DFT results

According to HSE06+D3(BJ), a sheet of Sb2S3 (P21/m) (1 layer) (remark: doubtful: it includes the strain energy of another functional's geometry) has an E<sub>f</sub> of -0.2 eV atom⁻¹.

At the r2SCAN meta-GGA level, HfTiMoCo (F-43m) shows an E<sub>f</sub> of -0.2 eV atom⁻¹.

At the r²SCAN+SOC level, AgIrMoW (Pmma, no. 51) (remark: doubtful: it includes the strain energy of another functional's geometry) shows an E<sub>f</sub> of 0.2 eV atom⁻¹.

At the rev-vdW-DF2 level, ordered Mo<sub>0.25</sub>W<sub>0.75</sub>Te<sub>2</sub> (Pm, no. 6) (remark: doubtful: it includes the strain energy of another functional's geometry) shows an E<sub>f</sub> of 0.0 eV atom⁻¹.

At the MACE-MPA-0 (machine-learned potential) level, MoTa<sub>2</sub>Ge<sub>2</sub>Si<sub>4</sub> (C2, no. 5) shows an E<sub>f</sub> of -0.4 eV atom⁻¹.

At the AM05 level, MoNbHf<sub>4</sub>C<sub>5</sub>N (P1, no. 1) (remark: doubtful: it includes the strain energy of another functional's geometry) shows an E<sub>f</sub> of -0.8 eV atom⁻¹.

At the r²SCAN+SOC level, Cu<sub>2</sub>WTi<sub>3</sub> (P4/mmm, no. 123) (remark: doubtful: it includes the strain energy of another functional's geometry) shows an E<sub>f</sub> of 0.0 eV atom⁻¹.

According to r²SCAN+rVV10, fluorite-type Sn<sub>2</sub>Pt has an E<sub>f</sub> of -0.5 eV atom⁻¹.

According to r²SCAN+rVV10, ReOF<sub>2</sub> (C2/m, no. 12) has an E<sub>f</sub> of -2.0 eV atom⁻¹.

At the DFT (PBEsol) level, ZnRh<sub>2</sub>Mg<sub>2</sub> (P4/mbm, no. 127) shows an E<sub>f</sub> of -0.4 eV atom⁻¹.

At the r²SCAN-L level, Al<sub>2</sub>Zn<sub>2</sub>Mg<sub>7</sub> (C2/m, no. 12) (remark: doubtful: it includes the strain energy of another functional's geometry) shows an E<sub>f</sub> of 0.0 eV atom⁻¹.

According to DFT (PBEsol), Ni<sub>7</sub>Ca<sub>3</sub>SiGe (R3m, no. 160) has an E<sub>f</sub> of -0.4 eV atom⁻¹.